DFT results

crystal & system & method & remark & result \\
\hline
Si(110) with a single hydrogen atom chemisorbed on each first-layer silicon atom & etch step (*Si)(*SiH)2Si(OH) + H2O(g) → (*Si)(*SiH)Si(OH)2 + *SiH2 (H2O breaking the Si-Si chain bond), 1.25 nm² cell & transition-state theory on HSE06-D3(BJ)//r²SCAN+rVV10 with a ωB97M-V cluster correction & r2SCAN+rVV10 missed its lab check on barriers & log10 of the reaction rate per free site in s⁻¹ from the gas phase at 1 Torr and 25 °C -31.7; log10 of the reaction rate per free site in s⁻¹ from the gas phase at 1 Torr and 250 °C -17.2; log10 of the reaction rate per free site in s⁻¹ from the gas phase at 1 Torr and 600 °C -9.3; common logarithm of the rate coefficient in s⁻¹ for crossing the barrier from the adsorbed state at 25 °C -27.0; common logarithm of the rate coefficient in s⁻¹ for crossing the barrier from the adsorbed state at 250 °C -10.7; common logarithm of the rate coefficient in s⁻¹ for crossing the barrier from the adsorbed state at 600 °C -2.0 \\
α-cristobalite SiO2(101) with 4.9 single silanols per nm² & etch step (*O)SiF3 + CF2(g) → SiF3-CF2-*O (CF2 inserting into the Si-O back bond; once the site has reacted with 2 HF), 1.63 nm² cell & transition-state theory on HSE06-D3(BJ)//r²SCAN+rVV10 with a ωB97M-V cluster correction & r2SCAN+rVV10 missed its lab check on barriers & log10 of the reaction rate per free site in s⁻¹ from the gas phase at 1 Torr and 25 °C -13.8; log10 of the reaction rate per free site in s⁻¹ from the gas phase at 1 Torr and 250 °C -7.9; log10 of the reaction rate per free site in s⁻¹ from the gas phase at 1 Torr and 600 °C -4.6; common logarithm of the rate coefficient in s⁻¹ for crossing the barrier from the adsorbed state at 25 °C -7.3; common logarithm of the rate coefficient in s⁻¹ for crossing the barrier from the adsorbed state at 250 °C 0.5; common logarithm of the rate coefficient in s⁻¹ for crossing the barrier from the adsorbed state at 600 °C 4.6 \\
otherwise H-covered Si(001)-2×1 & reaction GeCl4(g) → GeCl3* + Cl* (dissociative adsorption; GeCl3 goes to the Si atom and Cl to the Ge atom) at neighbouring atoms of two dimers in one row (bare Si and bare Ge), 2.36 nm² cell & transition-state theory on RPBE//r²SCAN+rVV10 & r2SCAN+rVV10 missed its lab check on barriers; a lower path may exist & log10 of the reaction rate per free site in s⁻¹ from the gas at 1 Torr and 400 °C -3.6; log10 of the reaction rate per free site in s⁻¹ from the gas at 1 Torr and 600 °C -2.3; log10 of the reaction rate per free site in s⁻¹ from the gas at 1 Torr and 800 °C -1.4; log10 of the reaction rate per free site in s⁻¹ from the gas at 1 Torr and 1000 °C -0.8 \\